Computed values

Task: estimate the PBEsol result for ordered GaTe0.25Se0.25S0.5 (space group No. 42) (-1% uniaxial strain along [001]).
Answer: strain energy per atom 0.279 meV per atom and uniaxial stress (+ tensile, − compressive) -0.299 GPa

Task: estimate the PBEsol result for a sheet of HfSSe (+1% biaxial strain in its plane).
Answer: strain energy per atom 2.052 meV per atom and mean in-plane 2D stress (positive = tensile) 0.901 N/m

Task: estimate the PET-OMat-S (machine-learned potential) result for thulium nickel borocarbide (space group No. 139) (+3% shear strain between [001] and [100]).
Answer: strain energy per atom 1.584 meV per atom and shear stress component 1.654 GPa

Task: estimate the optB88-vdW result for 2H-tungsten(IV) selenide (+1% biaxial strain in the (0001) plane).
Answer: strain energy per atom 2.790 meV per atom and mean in-plane stress (negative in compression) 2.066 GPa

Task: estimate the r2SCAN+rVV10 result for h-boron nitride (+1.5% uniaxial strain along [1-100]).
Answer: strain energy per atom 5.203 meV per atom and uniaxial stress (+ tensile, − compressive) 12.90 GPa

Q: What does PBEsol give for ordered Cd0.2Zn0.8S0.8Se0.2 (space group No. 160) (-2.4% uniaxial strain along [11-20])?
A: The strain energy per atom is 3.202 meV per atom and the uniaxial stress (+ tensile, − compressive) is -1.945 GPa.

Q: What does EAM (force field) give for AlCu (space group No. 166) (+1% uniaxial strain along [0001])?
A: The strain energy per atom is 0.819 meV per atom and the uniaxial stress (+ tensile, − compressive) is 2.014 GPa.

Q: What does PET-OMat-S (machine-learned potential) give for CoNiAu2Sn4 (space group No. 10) (+1% biaxial strain in the (100) plane)?
A: The strain energy per atom is 1.865 meV per atom and the mean in-plane stress (negative in compression) is 1.465 GPa.

Q: What does PBE give for ordered Ga0.5Al0.5N (space group No. 123) (-3% uniaxial strain along [001])?
A: The strain energy per atom is 7.456 meV per atom and the uniaxial stress (+ tensile, − compressive) is -8.937 GPa.

Q: What does PET-OMat-S (machine-learned potential) give for Li2BaTa2O7 (space group No. 139) (-0.75% uniaxial strain along [110])?
A: The strain energy per atom is 0.510 meV per atom and the uniaxial stress (+ tensile, − compressive) is -1.761 GPa.

Task: estimate the MACE-MPA-0+D3(BJ) (machine-learned potential) result for bismuth selenide chloride (space group No. 62) (+3.38% shear strain between [010] and [001]).
Answer: strain energy per atom 1.384 meV per atom and shear stress component 0.485 GPa

Task: estimate the CHGNet 0.3.0 (machine-learned potential) result for calcite lutetium orthoborate (+2% biaxial strain in the (0001) plane).
Answer: strain energy per atom 6.924 meV per atom and mean in-plane stress (negative in compression) 4.970 GPa

Task: estimate the PET-MAD-S 1.6 (machine-learned potential) result for Sr2TiSnO6 (space group I4/m) (+0.75% uniaxial strain along [001]).
Answer: strain energy per atom 0.530 meV per atom and uniaxial stress (+ tensile, − compressive) 1.812 GPa

Task: estimate the MACE-MPA-0 (machine-learned potential) result for C54 TiSi2 (space group Fddd) (-1% biaxial strain in the (001) plane).
Answer: strain energy per atom 2.387 meV per atom and mean in-plane stress (negative in compression) -2.798 GPa

Task: estimate the SevenNet-l3i5 (machine-learned potential) result for MnP-type nickel monosilicide (space group No. 62) (-0.5% biaxial strain in the (001) plane).
Answer: strain energy per atom 0.409 meV per atom and mean in-plane stress (negative in compression) -1.076 GPa

Task: estimate the PBEsol result for PtNiGeSi (space group No. 6) (+2% biaxial strain in the (100) plane) (remark: doubtful).
Answer: strain energy per atom 8.331 meV per atom

Q: What does rigid-ion Morse (force field) give for orthorhombic barium titanium oxide (-2% biaxial strain in the (001) plane) (remark: doubtful)?
A: The strain energy per atom is 11.62 meV per atom and the mean in-plane stress (negative in compression) is -7.470 GPa.

Task: estimate the r2SCAN+D3(BJ) result for WMo3SeTe7 (space group Pm) (+0.8% biaxial strain in the (001) plane) (remark: doubtful).
Answer: strain energy per atom 1.360 meV per atom

Q: What does PET-MAD-S 1.6 (machine-learned potential) give for zincblende zinc(II) oxide (+2% biaxial strain in the (111) plane, other dimensions held)?
A: The strain energy per atom is 9.472 meV per atom and the mean in-plane stress (negative in compression) is 6.278 GPa.

Q: What does GFN1-xTB (tight binding) give for ScIn7N8 (space group C2/m) (-1% uniaxial strain along [001])?
A: The strain energy per atom is 0.781 meV per atom and the uniaxial stress (+ tensile, − compressive) is -2.345 GPa.

Q: What does MACE-MPA-0 (machine-learned potential) give for HgZn3S3Se (space group P3m1) (+3% uniaxial strain along [1-100], other dimensions held)?
A: The strain energy per atom is 5.603 meV per atom and the uniaxial stress (+ tensile, − compressive) is 2.578 GPa.

Q: What does MACE-MPA-0 (machine-learned potential) give for ordered Sn0.5Si0.5O2 (space group No. 65) (+3% biaxial strain in the (010) plane, other dimensions held)?
A: The strain energy per atom is 36.56 meV per atom and the mean in-plane stress (negative in compression) is 17.63 GPa.

Q: What does CHGNet 0.3.0 (machine-learned potential) give for ordered Hf0.25Zr0.25Ti0.5GeSi (space group No. 5) (-2.4% uniaxial strain along [100])?
A: The strain energy per atom is 3.971 meV per atom and the uniaxial stress (+ tensile, − compressive) is -3.369 GPa.

Task: estimate the PET-OMAD-S (machine-learned potential) result for Ti2NF2Cl (space group Pmmm) (-3% uniaxial strain along [010], other dimensions held).
Answer: strain energy per atom 13.34 meV per atom and uniaxial stress (+ tensile, − compressive) -10.87 GPa